When the first transition state in the aqueous cleavage of the Si-O bond of SiF3-OSi(OH)3 (a cluster model of SiO2) by water (helped by HF) (3 further explicit waters, etchant at 1 mol/L, associative path; at this point: Si-O forms and H transfer) is calculated with ωB97M-V/SMD//B3LYP-D4, the WBI of the Si–O bond to the leaving group is 0.75, the IAO charge on the central Si atom is 2.08 e, the IAO-derived partial atomic charge on the O being displaced is -1.02 e and the Si-O WBO (bond being formed) is 0.24.